Ca2GeSb2 [Cmc21] by PET-OMat-S (machine-learned potential) (remark: without LO-TO splitting) → highest zone-center phonon frequency 199 cm⁻¹
La6GaPb2 [Amm2] by SevenNet-l3i5 (machine-learned potential) (remark: doubtful: it relaxed to a cell whose proportions differ from the given one's by over 8%; without LO-TO splitting) → highest zone-center phonon frequency 141 cm⁻¹